At the DFT (r2SCAN) level, Cs₄BeAs₂ (R3̄m) shows a bulk modulus of 14 GPa.
At the SevenNet-0+D3(BJ) (machine-learned potential) level, BaSrTl₄O₄ (P2/m) shows a bulk modulus of 34 GPa.
At the DFT-PBEsol level, Zn₄P₂BrCl (I4̄) shows a bulk modulus of 49 GPa.
At the DFT-PBEsol level, LaPtBi (P6₃mc) shows a bulk modulus of 84 GPa.
At the Stillinger-Weber (force field) level, Zn₂Hg₂S₃Se (Pm) shows a bulk modulus of 71 GPa.
According to PET-OMat-S (machine-learned potential), YbHg2 (P6/mmm) has a bulk modulus of 66 GPa.
At the PET-OMat-S (machine-learned potential) level, Ni₃InBi (P6̄m2) shows a bulk modulus of 111 GPa.
At the PET-MAD-S 1.6 (machine-learned potential) level, Y₂Pd₃Pt₃Si (P1) shows a bulk modulus of 147 GPa.
At the DFT (r2SCAN) level, YBiSb₄O₈BrCl (I4mm) shows a bulk modulus of 79 GPa.
At the DFT (r2SCAN) level, Zr₂V₃Ir (R3̄m) shows a bulk modulus of 187 GPa.
According to MACE-MPA-0 (machine-learned potential), BaMnRhP2 (I-4m2) has a bulk modulus of 63 GPa.
At the DFT-PBEsol level, YAlNb₂O₈ (C2) shows a bulk modulus of 202 GPa.
At the DFT-PBEsol level, IrAlO4 (Cmmm) shows a bulk modulus of 241 GPa.
According to DFT-PBEsol, MoPt₂SiGe₂ (Pmc2₁) has a bulk modulus of 193 GPa.
At the DFT-PBEsol level, Pd4AgO8 (C2/m) shows a bulk modulus of 64 GPa.
At the DFT (r2SCAN) level, LaInZnSe₃ (P2₁/m) shows a bulk modulus of 23 GPa.
According to DFT-PBEsol, InAlS2 (Ima2) has a bulk modulus of 35 GPa.
According to PET-OMat-S (machine-learned potential), Ta₃NbMo₄ (Im3̄m) has a bulk modulus of 219 GPa.
At the DFT-PBEsol level, HfZr₃GaSi (C2) shows a bulk modulus of 127 GPa.
According to DFT-PBEsol, AuZn2Ga (P4/mmm) has a bulk modulus of 100 GPa.
According to DFT-PBEsol, Hg5Se3Te2 (Imm2) has a bulk modulus of 47 GPa.
According to GAM, Ca₂PoTe (P4/mmm) has a bulk modulus of 30 GPa.
According to DFT-PBEsol, SrMgZn (P6̄m2) has a bulk modulus of 28 GPa.
According to MACE-MPA-0 (machine-learned potential), TiMo₂Ga₂ (P4/mbm) has a bulk modulus of 195 GPa.